Compound, Symmetry, Functional, Result, observed
Sn8TeS7, R3, r²SCAN+rVV10, bulk modulus B_0 28 GPa, -
wurtzite SiC, -, HSE06+D3, formation energy per atom -0.35 eV per atom, "SiC (3C, F-43m): formation enthalpy -62.7 kJ/mol, or -0.325 eV/atom (298 K)"
Na2LiTi3As3, P63/mcm, r²SCAN, net spin moment 0.00 Bohr magnetons per atom, -
monoclinic LaTaO4, -, r²SCAN, energy gain on self-trapping of an excess electron 0.51 eV; depth of the electron polaron state below the conduction band minimum 1.83 eV; depth of the small electron polaron state localised on tantalum 1.83 eV, -